SOGGA11 run on Cu2ZrP2 [P-3m1], on the lattice of Cu2ZrAs2 finished: lowest optical phonon frequency at Γ (imaginary shown as negative) = 85.51 cm⁻¹
r2SCAN meta-GGA run on Cu₂Ag₃ [C2/m] finished: lowest optical phonon frequency at Γ (imaginary shown as negative) = 89.57 cm⁻¹